Computed values

| crystal | symmetry | system | functional | remark | electron affinity χ [eV] |
|---|---|---|---|---|---|
| YMoN$_3$(110) surface | P2$_1$/m, monoclinic | 8.9 Å film | HSE06 hybrid DFT | - | 3.58 |
| Ga$_2$AlN$_2$As(100) surface | Imm2, orthorhombic | 3.4 Å film | HSE03 | doubtful: this k-mesh is coarse for a metal | 3.47 |
| Cd$_4$HgS$_4$Te(100) surface | Imm2, orthorhombic | 8.5 Å film | r2SCAN+rVV10 | - | 4.34 |
| Sn$_2$Pt$_2$SSe$_7$ | Cm, monoclinic | ultrathin sheet, 2 layers | DFT-LDA | doubtful | 4.94 |
| GaAlS$_2$Se(010) surface | Cm, monoclinic | 11.2 Å film | r2SCAN+rVV10 | - | 3.98 |
| Ti$_2$TeSe$_6$ | C2/m, monoclinic | ultrathin sheet, 1 layer | DFT-LDA | - | 5.45 |
| RhNbO$_4$(010) surface | P2/c, monoclinic | 5.7 Å film | GGA-PBEsol | - | 5.81 |
| Zn$_2$SiO$_4$(101) surface | I-42m, tetragonal | 4.0 Å film | r2SCAN meta-GGA | - | 3.81 |
| Rb$_2$LiCoCl$_6$(11-20) surface | P-3m1, trigonal | 13.7 Å film | GGA-PBEsol | - | 4.87 |
| CdSnO3 | Pnma | (001) surface, 11.0 Å film | HSE03 | - | 5.39 |
| ScOCl | - | ultrathin sheet | rSCAN | - | 3.97 |
| TlPO$_3$(001) surface | P2$_1$/c, monoclinic | 6.0 Å film | HSE06 hybrid DFT | - | 2.31 |